r2SCAN+rVV10 gives wurtzite AlN with Sr on 25% of the cation sites and Sn on 25% of the cation sites (stress-free, one quasi-random Al24Sr12Sn12N48 cell) (remark: the same calculation in HSE06 missed its lab check) a theoretical energy gap (counting any defect levels) of 0.31 eV.

r2SCAN+rVV10 gives anatase TiO2:La,P (1 La and 1 P at Ti sites, 16-formula-unit cell) (space group P1, fully optimized lattice, most stable atomic arrangement found) (remark: not checked against measurements) a theoretical energy gap of 2.45 eV.

HSE06 on r2SCAN+rVV10 geometries predicts that rock salt AlN with Ga on 12.5% of the cation sites and Y on 12.5% of the cation sites (stress-free, one quasi-random Al36Ga6Y6N48 cell) (remark: this method missed its lab check) has a theoretical energy gap (counting any defect levels) of 3.90 eV.

DFT-PBEsol gives polar orthorhombic (Pca21) Hf0.5Zr0.5O2 with Zn on 3.12% of the cation sites and compensating vacancies on 1.56% of the O sites (clamped to the polar phase's (111) plane at -2% biaxial strain, in its own lowest orientation, one quasi-random Zr16Hf15ZnO63 cell) (remark: not checked against measurements) a theoretical energy gap (counting any defect levels) of 3.56 eV.

HSE06 on r2SCAN+rVV10 geometries predicts that (Mg, Ti)-codoped w-GaN with Mg on 16.7% and Ti on 16.7% of cation sites ((0001)-oriented film at +2% biaxial strain, single Ga32Mg8Ti8N48 special quasirandom structure) (remark: this method missed its lab check) has a theoretical energy gap (counting any defect levels) of 2.82 eV.

DFT-PBEsol gives layered hexagonal (held flat) AlN with Hf on 2.08% of the cation sites and C on 2.08% of the anion sites (stress-free, one quasi-random Al47HfCN47 cell) (remark: the same calculation in HSE06 missed its lab check) a theoretical energy gap (counting any defect levels) of 3.18 eV.

DFT-r2SCAN gives layered hexagonal AlN co-doped with 8.33 cat% Mg and 8.33 cat% Ti, held flat (Al40Mg4Ti4N48 SQS supercell, one configuration, coherent with wurtzite (0001) at -2% biaxial strain) (remark: the same calculation in HSE06 missed its lab check) a theoretical energy gap (counting any defect levels) of 1.42 eV.

DFT-HSE06 gives Hf0.5Zr0.5O2:Y,F (P21/c monoclinic) with 3.12% cation-site Y and 1.56% anion-site F (relaxed lattice parameters and positions (zero stress), one Zr16Hf15YO63F SQS, no configurational averaging) (remark: not checked against measurements) a theoretical energy gap (counting any defect levels) of 5.47 eV.

HSE06 on r2SCAN+rVV10 geometries gives wurtzite ZnO with Li on 4.17% of the cation sites and Y on 4.17% of the cation sites (stress-free, one quasi-random Zn44Li2Y2O48 cell) (remark: this method missed its lab check) a theoretical energy gap (counting any defect levels) of 2.68 eV.

DFT (LDA) gives a 180°-rotated stack of CdI2-type monolayer ZnCl2 on monolayer PtS2 with AbC AcB registry (anion positions in capital letters, lowest plane first, strained to remove the lattice mismatch) (remark: not checked against measurements) a theoretical energy gap of 1.74 eV.

DFT-r2SCAN gives La-substituted Pbca Hf0.5Zr0.5O2 (antipolar orthorhombic), La/(all cations) = 12.5%, compensating O vacancy site fraction = 3.12% (polar-phase (001) in-plane lattice, ε_∥ = -2%, this phase in its lowest-energy epitaxial orientation, single quasirandom Hf14Zr14La4O62 supercell) (remark: not checked against measurements) a theoretical energy gap (counting any defect levels) of 4.27 eV.

r2SCAN+rVV10 gives h-BN-like ZnO with 8.33% Cd substitution on the cation sublattice, layers constrained to be planar (Zn44Cd4O48 SQS supercell, one configuration, coherent with wurtzite (0001) at +2% biaxial strain) (remark: the same calculation in HSE06 missed its lab check) a theoretical energy gap (counting any defect levels) of 1.27 eV.

HSE06 on r2SCAN+rVV10 geometries predicts that calcium and tin co-doped AlN, rocksalt phase, at 4.17% and 4.17% of the cation sites, respectively (relaxed lattice parameters and positions (zero stress), one Al44Ca2Sn2N48 SQS, no configurational averaging) (remark: this method missed its lab check) has a theoretical energy gap (counting any defect levels) of 4.74 eV.

HSE06 on r2SCAN+rVV10 geometries predicts that Hf0.5Zr0.5O2:Ba (Pca2₁, 3.12% cation-site substitution, 1.56% of O sites vacant for charge balance) ((111) film, ε_xx = ε_yy = 0%, single SQS cell (Zr16Hf15BaO63), lowest unconstrained switching pathway found, 32 f.u. switched) has a theoretical energy gap (at the transition state) of 5.39 eV.

DFT-r2SCAN predicts that P42/nmc tetragonal HfO2, Y on 6.25% of cation sites, compensating O vacancies on 1.56% of O sites (polar-phase (001) in-plane lattice, ε_∥ = -2%, this phase in its lowest-energy epitaxial orientation, single quasirandom Hf30Y2O63 supercell) (remark: not checked against measurements) has a theoretical energy gap (counting any defect levels) of 4.90 eV.

r2SCAN+rVV10 gives a bilayer of MoSiGeN4 (N-Si-N-Mo-N-Ge-N from the bottom) in AbBcBbA BaAcAaB stacking (anion positions in capital letters, lowest atomic plane first) (remark: not checked against measurements) a theoretical energy gap of 0.88 eV.